crystal; space group; method; remark; result
Zr2AuZn; P4/mmm; PET-OMat-S (machine-learned potential); -; volume 19.2 Å³/atom
Ba3SSe2; P-3m1; r2SCAN; -; hole mass (harmonic mean over directions) 0.572 m_e
Ti2Ru2CN; Imm2; PET-OMAD-S (machine-learned potential); -; bulk modulus 196 GPa
Cs2PuBr5Cl; Cm; TM; doubtful: it includes the strain energy of another functional's geometry; energy of formation -1.94 eV/atom